First-principles data

| compound | symmetry | system | theory | remark | result |
|---|---|---|---|---|---|
| α-Al2O3 | - | Al-site As (As(Al)), charge -1, spin 1/2, about C3 symmetry, nucleus: O with 3 Al at 1.82 to 1.92 Å and 1 As at 1.98 Å, 1.98 Å from the atom with the most spin, mean of 3 alike | PBEsol on HSE06 geometries | - | isotropic ¹⁷O hyperfine coupling a 1.47 MHz; axial ¹⁷O hyperfine coupling b (A∥ = a + 2b) -4.71 MHz; quadrupole coupling eQVzz/h of ¹⁷O 1.62 MHz; net spin on the atom (in its Voronoi cell) 0.032 electrons |
| monoclinic HfO2 | P21/c | N on O's site next to a vacancy of O, charge +3, at a 3-fold site of O, C1 symmetry | HSE06 at r2SCAN's lattice | - | bond length N-O (at the defect) 1.493 Å |
| Ta2N | P-31m | one O atom captured by the Ta monovacancy, O coordinated by 5 Ta and 2 N | r2SCAN | - | shortest O-Ta distance 2.15 Å; shortest O-N distance 2.55 Å; distance of O from the nearest ideal Ta site (a vacated one) 2.12 Å |
| gas-phase dissociative ionization e⁻ + MoCl4(OtBu) → MoCl4⁺ + OtBu + 2 e⁻ | - | - | ωB97M-V//ωB97X-D3(BJ) | not checked against measurements | thermochemical threshold energy at 0 K 11.39 eV |
| C at the coincidence interface of Cu(111) with C-terminated 3C-SiC(-1-1-1) | - | one solute atom per 0.72 nm², matched at 13:9 surface cells, rotated by 13.9°, SiC strained by -1.4% and -1.4% | r2SCAN | this method missed its lab check; an idealized interface, with no sites tried inside the SiC | Rice-Wang change in the work of separation per solute atom (negative if embrittling) (solute on the Cu fracture surface) -0.12 eV; change in the work of separation per area (solute on the Cu fracture surface) -0.03 J/m² |
| α-cristobalite SiO2 (101) with silanol number αOH = 4.9 nm⁻² (single silanols) | - | N atom (in C12H31AlN3; bonded to 2 C and Al; accepting an H bond from O) of reacted Al(NEt2)3 (turned into C12H31AlN3 (with H from the slab, on O)), surface concentration Γ = 0.61 nm⁻² | PBEsol ΔSCF on r2SCAN+rVV10 geometries | its lab check passed, but had no case like this; other products may be lower | core-level N 1s binding energy (from the vacuum level of the adsorbate-free surface, calibrated to one measured line) 403.64 eV |
| adsorbed cyclo[CH2CH2CH2CH2CH2] species on (011)-oriented, silicon-terminated RhSi (isostructural with MnP, axes chosen so that b < a < c) | - | - | rev-vdW-DF2 | this method missed its lab check on binding energies | harmonic free energy of adsorption at 10 Pa (200 °C) 0.66 eV; harmonic free energy of adsorption at 10 Pa (300 °C) 0.90 eV; harmonic free energy of adsorption at 10 Pa (400 °C) 1.14 eV |
| TiCl + O⁺ + 2e⁻ channel in the electron ionization of gas-phase TiOCl | - | - | ωB97M-V//ωB97X-D3(BJ) | not checked against measurements | thermochemical threshold energy at 0 K 20.66 eV |
| TiO2 (rutile) | - | (001)-oriented film at 25% of the full misfit strain on WO2, I-4 symmetry, axes of the ideal rutile cell, a ≤ b | r2SCAN+rVV10 | not checked against measurements; its symmetry isn't settled; from finite fields, so perhaps 2-3% low | optical permittivity along a 6.06; optical permittivity along b 6.06; optical permittivity along c 7.55 |
| free pair of neutral calcium atoms | - | lowest electronic state found, unrestricted calculation | scalar-relativistic MP2 | less sure, as one determinant describes the pair poorly; unlike r2SCAN's | net number of unpaired spins (0.25 Å apart) 0.00 |
| monoclinic HfO2(010) between Mo(110) electrodes | - | model's 2 Hf atoms bonded to five O and two Mo in the monoclinic HfO2(010) in a stack | PBEsol on r2SCAN geometries | atoms' shifts narrowly missed their lab check; one small model of the interface; the shift's zero is unsure by a few tenths of an eV; the frozen core made Hf's shifts 21% too large in test molecules | mean initial-state Hf 4f binding-energy shift (relative to the mean line 3 to 5.5 Å from the metal in the monoclinic HfO2(010)) -0.26 eV; lowest initial-state Hf 4f binding-energy shift (relative to the mean line 3 to 5.5 Å from the metal in the monoclinic HfO2(010)) -0.32 eV; highest initial-state Hf 4f binding-energy shift (relative to the mean line 3 to 5.5 Å from the metal in the monoclinic HfO2(010)) -0.20 eV |
| amorphous oxide of In and Ga in the atomic ratio 1:5 | - | In atom (bonded to 6 O; to 5 O without the defect; 4.00 Å from the defect) at an O vacancy holding one H (charge +1; as H on metal; the missing O was bonded to 3 Ga; nearest metals Ga at 2.0 Å, Ga at 2.2 Å, Ga at 2.7 Å, Ga at 3.0 Å and Ga at 3.3 Å) | r2SCAN | such values missed their lab check, which had only other elements; a learned potential made the glass; includes a lasting rearrangement of the glass | quadrupole coupling C_Q of ¹¹⁵In 212 MHz; field-gradient asymmetry η 0.85 |
| a-Si3N4 with 4.3 NH2/nm² and 4.3 NH/nm² | - | reaction N-H* + PCl3 → N-PCl2* + HCl, 1.16 nm² surface unit cell | ωB97M-V//r2SCAN+rVV10 | r2SCAN+rVV10 missed its lab check on barriers; its edge-sharing tetrahedra may be unusually reactive; one patch of a glass that a learned potential made; the slab has a lower form | transition-state energy (relative to the separated reactants) -0.31 eV |
| aqueous-phase [SnCl3(OH)2(H2O)]− | - | singlet state, octahedral geometry | B3LYP-D4/C-PCM with no outer waters | - | highest harmonic wavenumber 3798 cm-1 |
| single hydrogen atom at an oxygen vacancy site in amorphous In-Ga-Zn oxide, cation ratio In:Ga:Zn = 1:3:6 | - | mean value over the sites | r2SCAN | a learned potential made the glass; not checked against measurements; the RPA puts such levels lower in energy; some of its traps are shallow in r2SCAN, and may ionise in a larger cell | transition level below conduction band (+1/-1) -0.71 eV; transition level below conduction band (+1/-1, after any downhill hop at each charge) -0.77 eV |
| the reaction Ti(cyclo[CCHCHCHCHCH])* → Ti* + cyclo[CCHCHCHCHCH]* on Si-terminated TiSi(210) (axes b < c < a) | - | - | harmonic transition-state theory on rev-vdW-DF2 | this method missed its lab check on barriers | log10 of the forward rate constant in s⁻¹ (200 °C) -9.7; log10 of the forward rate constant in s⁻¹ (300 °C) -5.6; log10 of the forward rate constant in s⁻¹ (400 °C) -2.7; log10 of the backward rate constant in s⁻¹ (300 °C, per site at unit coverages) 10.8 |
| gas-phase dissociation Co(tBu-dad)⁻ → Co⁻ + tBu-dad | - | tBu-dad: 1,4-di-tert-butyl-1,4-diazabutadiene | ωB97M-V//ωB97X-D3(BJ) | not checked against measurements; a ground state's spin is unsure | dissociation energy at 0 K 1.90 eV |
| cyclo[CH2CH2CH2CHCHCH] adsorbed on Mo/N-terminated β-Mo2N(001) | - | - | RPBE//rev-vdW-DF2 | the same calculation in rev-vdW-DF2 missed its lab check | formation energy (against CH4(g) and H2(g)) 6.15 eV |
| gas-phase reaction Sr(nacnac)2 → Sr(nacnac) + nacnac | - | nacnac: N,N'-dimethyl-2,4-pentanediiminato | ωB97M-V//PBE0-D3(BJ) | not checked against measurements | bond dissociation enthalpy at 298 K 393.6 kJ/mol; Gibbs energy of reaction at 298 K and 1 bar 334 kJ/mol; Gibbs energy of reaction at 500 K and 1 bar 291 kJ/mol; Gibbs energy of reaction at 700 K and 1 bar 248 kJ/mol |
| Al3Zr | I4/mmm | Al vacancy, site of multiplicity 4 and symmetry 4mm, D023 structure | r2SCAN + dilute-defect thermodynamics with r2SCAN vibrations | this method missed its lab check on diffusion in compounds | log10 of the equilibrium concentration per lattice site at 400 °C (stoichiometric crystal) -11.9; log10 of the equilibrium concentration per lattice site at 400 °C (0.2 at.% excess Al) -14.8; log10 of the equilibrium concentration per lattice site at 400 °C (0.2 at.% excess Zr) -9.6 |
| low-density amorphous structure of InGaZnO4 at 4.75 grams per cubic centimetre | - | Zn atom (bonded to 4 O; to 5 O without the defect; 2.53 Å from the defect) at interstitial H (charge -1; as a hydroxyl; nearest metals In at 2.5 Å, Zn at 2.5 Å, In at 2.8 Å, Ga at 2.9 Å and In at 3.0 Å) | HSE06 on r2SCAN geometries | such values missed their lab check; a learned potential made the glass; metals trap two of the electrons, and in HSE06 such forms are almost never as stable as charge +1 | quadrupole coupling C_Q of ⁶⁷Zn -22.1 MHz |
| 4H-SiC | - | missing Si atom (V(Si)), 4H polytype, charge -1, spin 3/2, on the hexagonal site of Si, about C3v symmetry, nucleus: C with 3 Si at 1.83 Å, with the most spin, mean of 4 alike | DD-PBE0 on HSE06 geometries | - | isotropic ¹³C hyperfine coupling a 41.9 MHz; axial ¹³C hyperfine coupling b (A∥ = a + 2b) 17.1 MHz; net spin on the atom (in its Voronoi cell) 0.588 electrons |
| CuInP2S6-type monolayer of CuInP2Se6 in its polar form | - | the polar form is taken with its dipole pointing up, in an applied vertical field D/ε0, positive upward, atoms held fixed, steps are vacuum above minus below, without the applied field's own drop | HSE06 on r2SCAN+rVV10 geometries | not checked against measurements | electrostatic potential step at -2 V/nm -715.9 mV; electrostatic potential step at 0 V/nm 375.3 mV; electrostatic potential step at 2 V/nm 1466.3 mV |
| gas-phase reaction HfCpCl3 + Si(NH2)4 → Hf(NHSi(NH2)3)Cl3 + CpH | - | second reactant: a molecular model of an amino group; surface modeled: silicon nitride | PW6B95-D3(BJ)//ωB97X-D3(BJ) | not checked against measurements; another of the model's groups binds in the highest saddle, which may lie too low | activation enthalpy at 298 K (from separated reactants, singlet path) 51.7 kJ/mol |
| amorphous TiO2 surface with an OH density of 4.1 nm⁻² | - | reaction O-H* + Hf(MeCp)2Me(OMe) → O-Hf(MeCp)2(OMe)* + CH4 (Hf(MeCp)2Me(OMe) = methoxo(methyl)bis(methylcyclopentadienyl)hafnium), 1.46 nm² periodic slab, gas held at 10 Pa | transition-state theory on r2SCAN+rVV10 | this method missed its lab check on sticking probabilities; one patch of a glass that a learned potential made | log10 of the prefactor of the reaction from the adsorbed state in s⁻¹ (250 °C) 13.0; log10 of the rate constant of the reaction from the adsorbed state in s⁻¹ (250 °C) 9.7 |
| the reactant complex of the gas-phase reaction Ru(EtCp)(dmpd) + Si(OH)4 → Ru(OSi(OH)3)(EtCp) + Hdmpd | - | singlet; second reactant: a molecular model of a silanol, in a model with no Si-H; surface modeled: silica; Hdmpd: 2,4-dimethyl-1,3-pentadiene, dmpd: 2,4-dimethylpentadienyl | PW6B95-D3(BJ)//ωB97X-D3(BJ) | not checked against measurements | enthalpy at 298 K relative to the separated reactants -39.6 kJ/mol |
| wurtzite ZnO | P63mc | Mg on Zn's site next to a vacancy of Zn, charge -1, spin 1/2, about Cs symmetry, nucleus: Zn with 4 O at 1.93 to 2.00 Å, 2.0 Å from the atom with the most spin, mean of 2 alike | DD-PBE0 on HSE06 geometries | - | quadrupole coupling eQVzz/h of ⁶⁷Zn 17.7 MHz; net spin on the atom (in its Voronoi cell) 0.005 electrons |
| TiSi2 | Cmcm | native Si interstitial (Si(i)), interstitial void site, not a split interstitial, lowest-energy configuration found | r2SCAN + dilute-defect thermodynamics with r2SCAN vibrations | not checked against measurements | log10 of the equilibrium concentration per lattice site at 400 °C (stoichiometric crystal) -29.1; log10 of the equilibrium concentration per lattice site at 400 °C (0.2 at.% excess Si) -27.0; log10 of the equilibrium concentration per lattice site at 400 °C (0.2 at.% excess Ti) -33.4 |
| the gas-phase dissociative ionization e⁻ + LiCl → Li⁺ + Cl + 2 e⁻ | - | - | ωB97M-V//ωB97X-D3(BJ) | not checked against measurements | thermochemical threshold energy at 0 K 10.19 eV |
| reaction Ru(CH2CHCH2)2(cod)* + O* → Ru(cyclo[CCH2CH2CHCHCH2CH2CH])(CH2CHCH2)2* + OH* on Ru(0001) | - | cod: 1,5-cyclooctadiene | harmonic transition-state theory on optB88-vdW//rev-vdW-DF2 | the same calculation in rev-vdW-DF2 missed its lab check on barriers | log10 of the forward rate constant in s⁻¹ (200 °C, per site at unit coverages) -1.0; log10 of the forward rate constant in s⁻¹ (300 °C, per site at unit coverages) 1.4; log10 of the forward rate constant in s⁻¹ (400 °C, per site at unit coverages) 3.2; log10 of the backward rate constant in s⁻¹ (300 °C, per site at unit coverages) -11.4 |
| (OH + H)/Si(100)-(2×1) at one pair per dimer with all OH along the same edge of the row | - | reaction O-H* + InMe3 → O-InMe2* + CH4 (first ligand exchange), 1.18 nm² surface cell | transition-state theory on HSE06-D3(BJ)//r2SCAN+rVV10 with a CCSD(T) cluster correction | r2SCAN+rVV10 missed its lab check on barriers | log10 of the rate constant of crossing the barrier in s⁻¹ (from the adsorbed state, 300 °C) 7.9; log10 of the rate constant of crossing the barrier in s⁻¹ (from the adsorbed state, 400 °C) 8.8 |
| the gas-phase ion-pair formation e⁻ + GeCl3(NiPr2) → GeCl3⁻ + NiPr2⁺ (rearranged) + e⁻ | - | - | ωB97M-V//ωB97X-D3(BJ) | not checked against measurements | thermochemical threshold energy at 0 K 4.25 eV |